When V_Si^0 in B20 manganese silicide (space group P2_13, #198) (32-atom cell) is calculated with r2SCAN, the density of electronic states g(E) within roughly 0.4 eV on either side of the Fermi level is 0.435 states/eV per atom, the spin polarisation of the electronic states near the Fermi level is -25.51 %, the total magnetization of the cell is 36.15 Bohr magnetons and the maximum spin magnetic moment on a single atom is 2.772 Bohr magnetons.